crystal  space group  method  formation enthalpy [eV atom⁻¹]
Ag6AtCl5  No. 12  r2SCAN meta-GGA  -0.55
ZrAg2  P6/mmm  r2SCAN meta-GGA  -0.06
Ce2Re3Si5  P4/mnc  r2SCAN meta-GGA  -0.62
MnNiPd2  No. 139  r2SCAN meta-GGA  -0.25
SrAuIn  P-6m2  r2SCAN meta-GGA  -0.71
Nb6RuAl  No. 200  r2SCAN meta-GGA  -0.27
Ni2PtAu  Pmmm  r2SCAN meta-GGA  0.00
BaSrSiSe4  No. 11  r2SCAN+rVV10  -1.65
Ti2FePd  P4/mmm  r2SCAN meta-GGA  -0.39
Hf2W2C3  No. 12  r2SCAN meta-GGA  -0.58
Ca3PuO6  No. 148  r2SCAN+U  -3.16
NaIn3I8  No. 12  r2SCAN+rVV10  -0.70
RbSc2Br6  No. 12  r2SCAN+rVV10  -1.91
AgSb2Se4  C2/m  r2SCAN+rVV10  -0.20
TiGaAl4  No. 36  r2SCAN meta-GGA  -0.18
InGeTaS5  P-1  r2SCAN meta-GGA  -0.71